Formula & Symmetry & Case & Method & PBEsol-calculated adhesion work with the magnesium (0001) surface [J/m²] & Wetting ratio with the magnesium (0001) surface calculated using the PBEsol functional \\
\hline
cubic InSc₃O & Pm3̄m & partner: Mg(0001) & PBEsol & 1.89 & 1.50 \\